Simulation summary

1. ordered Hf<sub>0.5</sub>Zr<sub>0.5</sub>O<sub>2</sub> (Pc), nitrogen-for-oxygen substitution complexed with a strontium-for-hafnium substitution (NO–SrHf), polar orthorhombic phase, Hf and Zr in alternate (001) planes, charge +2, at a 3-fold site of O, C1 symmetry, local vibrational mode: the highest of 2: r²SCAN share of the mode's kinetic energy (on the defect's N) 0.59, share of the mode's kinetic energy (on an O 1.34 Å from the defect's N) 0.26, share of the mode's kinetic energy (on an O 1.36 Å from the defect's N) 0.15
2. single-silanol-terminated (101) surface of α-cristobalite SiO<sub>2</sub> with a hydroxyl density of 4.9 nm⁻², etch step (*O)SiF3 + HF(g) + NH3(g) → *OH + NH3(g) + SiF4(g) (HF breaking the last Si-O back bond, with NH3 as the proton's relay), 1.63 nm² slab model: transition-state theory on r2SCAN+rVV10 (remark: this method missed its lab check on barriers; a barrierless path may exist; a higher saddle may lie on the way; a lower path may exist; a proton is already shared or passed in the adsorbed state; the products lie above the transition state; the saddle covers only a later part of the step) log10 of the rate constant of crossing the barrier in s⁻¹ (from the adsorbed state, 25 °C) 2.8, log10 of the rate constant of crossing the barrier in s⁻¹ (from the adsorbed state, 250 °C) 7.5, log10 of the rate constant of crossing the barrier in s⁻¹ (from the adsorbed state, 600 °C) 10.1
3. polar orthorhombic (Pca21) HfO<sub>2</sub> with Sr on 6.25% of the cation sites and compensating vacancies on 3.12% of the O sites, biaxially strained (+2%) (001) film, single Hf<sub>30</sub>Sr<sub>2</sub>O<sub>62</sub> SQS, coherent polarization reversal, O-crossing path through Pbcm (cation planes traversed): HSE06 on r2SCAN+rVV10 geometries computed band gap (at the transition state) 4.95 eV
4. hydroxylated (0001) face of La<sub>2</sub>O<sub>3</sub> in the hexagonal phase with an areal density of 10.0 OH per nm², band of the antisymmetric La-O stretch of O bonded to Hf and three La (one mode per cell) at the reacting site after the step O-HfCl3* + H2O → O-HfCl2(OH)* + HCl (earlier: HfCl4 binds at O-H and loses Cl as HCl), A<sub>cell</sub> = 1.2 nm²: PBEsol (remark: such values missed their lab check in r2SCAN+rVV10; one of several forms of this termination; the product may have lower forms; less sure, as it couples to atoms that were held) harmonic wavenumber 415 cm-1
5. a free-standing (0001) film of 7 cation layers cut from wurtzite (P63mc) AlN, 2×2 cell, with 3 × (OH⁻ added on the positive face and H⁺ added on the negative face), doped with 1 Sc for Al per 33 Å² cell, dopants in the outermost cation layer at the polarization's positive face: r2SCAN+rVV10 (remark: not checked against measurements; includes a lasting rearrangement of the host) mean effective coordination number of Sc 5.1, mean bond length of Sc 2.214 Å, mean Bader charge of Sc 2.02 e, mean change in the bond vectors far from the dopants 0.00 Å
6. atomic H adsorbed on Al/Rh-terminated RhAl(110) precovered with 5.9 AlCl per nm², 1.01 nm² cell: r2SCAN+rVV10//rev-vdW-DF2 (remark: the same calculation in rev-vdW-DF2 missed its lab check on clean surfaces) formation energy (against H2(g)) -0.13 eV, change in adsorption energy from the clean surface (positive if weaker) 0.47 eV
7. outward diffusion of B at the Si/Ti-terminated TiSi(210) surface, axes b < c < a, 1.0 B atoms/nm², from its most stable site 2.15 to 4.3 Å deep to that up to 2.15 Å deep: BEEF-vdW + harmonic transition-state theory on rescaled rev-vdW-DF2 geometries and vibrations (remark: not checked against measurements) log10 of the rate constant in s⁻¹ (200 °C) -6.9, log10 of the rate constant in s⁻¹ (300 °C) -3.4, log10 of the rate constant in s⁻¹ (400 °C) -1.0
8. clean Ru(0001), band of the antisymmetric deformation of CH3 bonded to Ru and Si (mixed with the antisymmetric deformation of CH3 bonded to Si; the higher in wavenumber of 2 such; 2 modes per cell) at the reacting site before the step SiMe3* → SiMe2* + Me* (earlier: SiMe3(NMe2) dissociates at its bond to NMe2), A<sub>cell</sub> = 1.0 nm²: rev-vdW-DF2 (remark: not checked against measurements) infrared intensity (per cell, field normal to the surface) 1.1 km/mol
9. c-diindium trioxide, silver-for-indium substitution (AgIn), charge +1, spin 1/2, on the In site with 6 O at a mean 2.18 Å, about Ci symmetry, nucleus: In with 6 O at 2.11 to 2.22 Å, 3.84 Å from the atom with the most spin, mean of 2 alike: r2SCAN on HSE06 geometries quadrupole coupling eQVzz/h of ¹¹⁵In -127 MHz, net spin on the atom (in its Voronoi cell) 0.001 electrons
10. β-Ga2O3 (C2/m), Ca on Ga's site, charge 0, spin 1/2, on the Ga site with 6 O at a mean 2.00 Å, about C1 symmetry: DD-PBE0 on HSE06 geometries net spin on all the Ca atoms 0.00 electrons, net spin on all the Ga atoms -0.01 electrons, net spin on all the O atoms 1.02 electrons
11. unmodified anatase TiO<sub>2</sub>(101), etch step NF3(g) → F (on 1 Ti) + F (on 2 Ti) + NF (on 1 O), which frees NOF, with the surface's Ti-O and Ti-O parted (NF3 breaking its N-F bond), A = 1.16 nm² per surface cell: HSE06-D3(BJ)//r2SCAN+rVV10 (remark: not checked against measurements) activation barrier (from the adsorbed state) 1.08 eV, transition-state energy (relative to the separated reactants) 0.73 eV, reverse barrier 4.37 eV, overall barrier (largest rise from any state to a later one) 1.08 eV
12. clean Ta(110), surface Ta atom (bonded to 2 H and 10 Ta, and to S of the adsorbate; 0.1 Å above the adsorbate-free surface's top heavy atom) beside reacted H2S (split into S (on Ta) and 2 × H (on Ta)), 0.81 nm⁻² coverage: r2SCAN on r2SCAN+rVV10 geometries (remark: other products may be lower) Bader charge of Ta (ground state) 0.58 e, Bader charge of Ta (with the core hole, counting its charge) -0.13 e
13. elementary step SiI<sub>2</sub>OCH(CH<sub>3</sub>)<sub>2</sub>* → SiIOCH(CH<sub>3</sub>)<sub>2</sub>* + I* at the Si/Ti-terminated (0001) surface of Ti<sub>5</sub>Si<sub>3</sub>: harmonic transition-state theory on r2SCAN+rVV10//rev-vdW-DF2 (remark: the same calculation in rev-vdW-DF2 missed its lab check on barriers; run without spin, with rev-vdW-DF2's change with spin added; the program warned about an electronic state; the barrier may be far too high, as the path may not begin at the reactant's lowest pose) log10 of the forward rate constant in s⁻¹ (200 °C) 5.7, log10 of the forward rate constant in s⁻¹ (300 °C) 6.9, log10 of the forward rate constant in s⁻¹ (400 °C) 7.7, log10 of the backward rate constant in s⁻¹ (300 °C, per site at unit coverages) -5.4
14. a shorted capacitor of polar (Pca21) Hf0.5Zr0.5O2 (001) between Ti-ended TiN(111) electrodes, 8 cation planes thick, ordered alloy, rock-salt TiN strained to fit the film, abrupt single-domain model, polarization counted from cubic fluorite, with Ru in place of the metal of the electrode's first plane at its top interface, at the bottom electrode: RPBE on r2SCAN+rVV10 geometries (remark: the same calculation in r2SCAN+rVV10 missed its lab check; includes any change in the interface's bonding) change in the electron barrier on polarization switching (pointing away from the electrode minus toward it) 0.70 eV
15. gaseous BEt2Cl, name: chlorodiethylborane: binary-encounter-Bethe (BEB) theory on G0W0 levels//ωB97X-D3(BJ) (remark: this method missed its lab check) peak total electron-impact ionization cross section 17.5 Å²
16. MgO (Fm-3m), Na on Mg's site next to Ti on Mg's site, in its lowest form at each charge: HSE06 (remark: not checked against measurements) transition level above valence band (0/-1) 5.38 eV, pressure coefficient of the transition level's height above the valence band (0/-1) 20 meV/GPa, pressure coefficient of the transition level's depth below the conduction band (0/-1) 45 meV/GPa
17. SiBr<sub>2</sub>Cl* → SiBrCl* + Br* on Si-terminated HfSi(210) (b < c < a): RPBE//rev-vdW-DF2 (remark: not checked against measurements) reaction energy (each species adsorbed separately) -0.24 eV
18. MoO<sub>2</sub>F<sub>2</sub>(ads) → MoOF<sub>2</sub>(ads) + O(ads) on Mo(110) at a B precoverage of 23.2 nm⁻², lateral cell area: 1.12 nm²: harmonic transition-state theory on RPBE//rev-vdW-DF2 (remark: may be too fast, as any rise to the separated fragments isn't counted) log10 of the forward rate constant in s⁻¹ (200 °C) 6.3, log10 of the forward rate constant in s⁻¹ (300 °C) 7.4, log10 of the forward rate constant in s⁻¹ (400 °C) 8.2, log10 of the reaction probability per collision from the gas (300 °C) -4.6
19. thermal ALD of ZrAl<sub>3</sub> on Al-terminated D023 ZrAl<sub>3</sub>(110) by sequential exposure to ZrBr<sub>4</sub>, AlI<sub>3</sub> and H<sub>2</sub>, doses: 10 Pa for 2 s then 100 Pa for 10 s then 100 Pa for 10 s, with 5 s purges: a mean-field microkinetic model on optB88-vdW//rev-vdW-DF2 (worse than guessing on published processes) (remark: this model missed its lab check; saturation is unsure, as dense layers rebuild the surface; etching; that may be false, as this functional puts deposition too far uphill; the amount may depend on the film's assumed reach) net Al growth per cycle (400 °C) -11 atoms/nm², net Zr growth per cycle (400 °C) -3.8 atoms/nm²
20. non-crystalline In–Ga–Zn oxide with [In]:[Ga]:[Zn] = 3:2:1, Zn atom (bonded to 4 O; to 5 O without the defect; 3.46 Å from the defect) at an O vacancy holding one H (charge -1; as H on metal; the missing O was bonded to 1 In, 1 Ga and 2 Zn; nearest metals Ga at 1.8 Å, Zn at 2.1 Å, In at 2.4 Å, Zn at 2.7 Å and Ga at 3.2 Å): r²SCAN (remark: such values missed their lab check; a learned potential made the glass; it may ionize in a larger cell; metals trap two of the electrons, and in HSE06 such forms are almost never as stable as charge +1) quadrupole coupling C_Q of ⁶⁷Zn 25.8 MHz, field-gradient asymmetry η 0.76
21. cubic Rh (elemental rhodium) (Fm-3m), (111) cleavage through a layer of substitutional Ca on Rh sites, 4.0 Ca atoms/nm² (1 per 4 primitive surface cells), charge-neutral supercell, cleaved between atomic layers 2.19 Å apart: r²SCAN (remark: not checked against measurements; r2SCAN probably overstates the clean faces' magnetism) relaxed work of separation (both faces together) 3.35 J/m²
22. monoclinic hafnium(IV) oxide (P2<sub>1</sub>/c), tungsten-for-hafnium substitution complexed with an oxygen vacancy defect (WHf–VO), O site with Hf coordination number 3 and average bond distance 2.08 Å, supercell moment 2 μB for charge 0, 3 μB for charge -1, metastable atomic arrangement for charge 0: r²SCAN (remark: the host also self-traps holes; from an extrapolated curve; such barriers missed their lab check, and real ones can be far lower) classical capture barrier from the configuration-coordinate curves (hole capture at charge -1) 1.99 eV
23. Zn at the [001] Σ13 (510) symmetric tilt grain boundary in fcc Cu, lowest-energy site, one solute atom per 0.98 nm²: r²SCAN shortest Zn-Cu distance from the solute 2.58 Å, Bader charge of the Zn solute 0.33 e, Voronoi volume of the Zn solute 14.8 Å³
24. vacuum-separated ZrO<sub>2</sub> (-101) slab containing 8 cation layers and constructed from the monoclinic structure (space group P21/c), after adsorption of 3 NH<sub>3</sub> per 35 Å² on each of the two surfaces: one-shot HSE06 on r2SCAN+rVV10 orbitals and geometries (remark: not checked against measurements; sensitive to the arrangement of H; the k-mesh can miss a band edge) electron affinity (from the bulk band edge, mean of both faces) -0.23 eV